First-principles data

| compound | symmetry | functional | result |
|---|---|---|---|
| monoclinic MgZr2SnO6 (magnesium zirconium tin oxide) | Pc, no. 7 | r2SCAN+rVV10 | mass per unit volume 5.57 g/cm3; formation energy with respect to competing phases 71 meV atom⁻¹; energy of cohesion 6.54 eV/atom |
| tetragonal MgHf3Mo intermetallic | P4/nmm, no. 129 | r²SCAN | mass per unit volume 10.43 g/cm3; formation energy with respect to competing phases 66 meV atom⁻¹; energy of cohesion 5.27 eV/atom; total DOS at the Fermi energy 0.79 per eV per atom |
| trigonal Zr2OSe3 | P-3m1, no. 164 | r2SCAN+rVV10 | mass per unit volume 5.55 g/cm3; formation energy with respect to competing phases 25 meV atom⁻¹; energy of cohesion 5.92 eV/atom |
| orthorhombic Co2NiPt intermetallic | Cmcm, no. 63 | r²SCAN | mass per unit volume 12.86 g/cm3; formation energy with respect to competing phases -9 meV atom⁻¹; energy of cohesion 5.06 eV/atom; total DOS at the Fermi energy 0.61 per eV per atom |